[r2SCAN+rVV10] SiO₂ in non-crystalline form, one Xe atom, single-cell bottleneck in a ring containing 9 silicon and 9 oxygen atoms, center-to-nearest-atom distance 2.59 Å in the pristine glass, closest approach 2.93 Å between Xe and O, evaluated at the transition state (remark: a learned potential made the glass): Bader charge of Xe = 0.05 e, largest displacement of an atom of the glass = 0.45 Å, strain energy of the glass = 0.37 eV